Calculated properties

Crystal & Symmetry & System & Theory & Remark & Result \\
\hline
Cp ligand loss from Al(N(CH$_3$)$_2$)(Cp)* to give Al(N(CH$_3$)$_2$)* and adsorbed Cp on Al/Ni-terminated NiAl(110) & - & - & harmonic transition-state theory on r2SCAN+rVV10//rev-vdW-DF2 & the same calculation in rev-vdW-DF2 missed its lab check on barriers; no saddle was found on the path & base-10 logarithm of the forward reaction rate constant in s⁻¹ at 200 °C 4.8; base-10 logarithm of the forward reaction rate constant in s⁻¹ at 300 °C 6.6; base-10 logarithm of the forward reaction rate constant in s⁻¹ at 400 °C 7.8; log10(k$_{rev}$/s⁻¹) at 300 °C, per site at unit coverages 9.2 \\
uncovered (111) face of iridium & - & N atom (in N2; bonded to N) of reacted N2O (split into N2 (on Ir) and O (on Ir)), coverage 0.98 per nm² & r2SCAN ΔSCF on r2SCAN+rVV10 geometries & other products may be lower & binding energy E$_b$ of the nitrogen 1s level with respect to the Fermi energy after calibration to one experimental line 398.95 eV \\
gallium nitride & P6$_3$mc & wurtzite structure, in hydrostatic tension & DFT-r2SCAN & not checked against measurements; the crystal gives way abruptly & σ$_{ideal}$ in hydrostatic tension (true stress, first peak) 31.0 GPa; average linear strain (engineering) at peak stress 12.5 % \\
dissociation of adsorbed Ti(CH$_3$)Cl$_2$ into adsorbed TiCl$_2$ and CH$_3$ on Si-terminated C49 TiSi$_2$(021) (lattice parameters a < c < b) & - & - & harmonic transition-state theory on rev-vdW-DF2 & this method missed its lab check on barriers; the surface itself rearranges & base-10 logarithm of the forward reaction rate constant in s⁻¹ at 200 °C 10.7; base-10 logarithm of the forward reaction rate constant in s⁻¹ at 300 °C 11.1; base-10 logarithm of the forward reaction rate constant in s⁻¹ at 400 °C 11.4 \\
breakdown of NH$_2$NH already adsorbed on molybdenum (111) into NH$_2$* and NH* & - & - & RPBE//rev-vdW-DF2 & - & reaction barrier measured from the adsorbed reactant 0.34 eV \\
hydroxyl-covered monoclinic HfO$_2$(-111) with OH densities of 2.3 nm⁻² (terminal) and 2.3 nm⁻² (bridging) & - & surface Hf atom (bonded to 6 O, and to C of the adsorbate; 1.5 Å below the adsorbate-free surface's top heavy atom) beside intact adsorbed 1,3-dimethylimidazol-2-ylidene, coverage 0.76 per nm² & r2SCAN ΔSCF on r2SCAN+rVV10 geometries & its lab check passed, but had no case like this; its calibration, in a metal, may not carry over; less sure for a transition metal in a compound & Hf 4f7/2 BE (vs. E$_{vac}$ of the adsorbate-free surface, one-point calibration to experiment) 21.43 eV \\
single W atom adsorbed on Ru(0001) at a biaxial strain of −3% & - & - & r2SCAN+rVV10 & - & minimum adatom–Ru distance in the ground-state adsorption geometry 2.33 angstrom; adatom height at the lowest-energy site, relative to the outermost atom of the clean surface 1.80 angstrom; Bader charge at the lowest-energy site 0.52 e; adatom local spin magnetic moment, magnitude, by Hirshfeld analysis at the energetically most favourable site 0.00 μB; hcp−fcc hollow-site energy difference -0.461 eV \\
a-SiO$_2$ (4.1 OH/nm²) & - & trichloro(propyl)silane adsorbed, 1.45 nm² cell, gas at 10 Pa & transition-state theory on ωB97M-V//r2SCAN+rVV10 & not checked against measurements; one patch of a glass that a learned potential made; the slab has a lower form & log10 of the equilibrium site occupancy (fraction of sites) by the intact molecule at 250 °C, neglecting reactions -6.0 \\